* KYF4 (P4/mmm, tetragonal): evGW0@PBEsol computed smallest direct gap 10.97 eV
* Ga2Al2P3Sb (C2, monoclinic), at a pressure of 1.5 GPa: PET-OMat-S (machine-learned potential) lowest optical phonon at the zone centre (negative if imaginary) 86.32 cm⁻¹
* Al5Si (Cmmm, orthorhombic): DFT-r2SCAN volume 15.5 Å³ per atom
* TaCu3 (P-6m2): MACE-MPA-0 (machine-learned potential) volume 13.9 Å³ per atom
* GdAgTe2 (P-421m, tetragonal): DFT-PBEsol volume 28.7 Å³ per atom
* HfZrVN3 (P-6m2): PET-MAD-S 1.6 (machine-learned potential) elastic constant C44 150.9 GPa, Poisson's ratio (Hill average) 0.228, longitudinal speed of sound in a polycrystal 7.312 km/s, transverse speed of sound in a polycrystal 4.342 km/s, elastic Debye temperature 650.5 K
* Ta2NbAsN2 (Amm2): PET-OMAD-S (machine-learned potential) (remark: without LO-TO splitting) highest zone-center phonon 501 cm⁻¹
* LiSrP (P-6m2, hexagonal), (11-20) biaxial strain, ε = +1.2%: CHGNet 0.3.0 (machine-learned potential) lowest optical phonon at the zone centre (negative if imaginary) 106.2 cm⁻¹
* MnGaO3 (P63/mmc): DFT-r2SCAN density of states within about 0.2 eV of the Fermi level 0.238 states/eV per atom, spin polarisation near the Fermi level 100 %, largest spin moment on one atom 3.736 μB
* Cu2HfAs2 (P-3m1, trigonal): DFT-r2SCAN volume 16.9 Å³ per atom
* Ba2ZnCd (Fm-3m, cubic): PBEsol+SOC density of states within about 0.2 eV of the Fermi level 0.733 states/eV per atom, mean Fermi velocity 4.908 10⁵ m/s
* V2C (R-3m, rhombohedral): GAM resistivity times mean free path, ρλ (in the basal plane) 11.04 10⁻¹⁶ Ω m², resistivity times mean free path, ρλ (along c) 8.709 10⁻¹⁶ Ω m²
* Sc3AlN4 (I4/mmm): PET-OMat-S (machine-learned potential) volume 10.9 Å³ per atom
* Cu3ZnGa2 (P4/mmm, tetragonal): r2SCAN+SOC density of states within about 0.2 eV of the Fermi level 0.212 states/eV per atom
* Zn4In3HgAl4 (I4mm, tetragonal): optPBE-vdW volume 20.3 Å³ per atom
* Mg2BeHgTe4 (P-42m): r2SCAN+D3(BJ) volume 30.5 Å³ per atom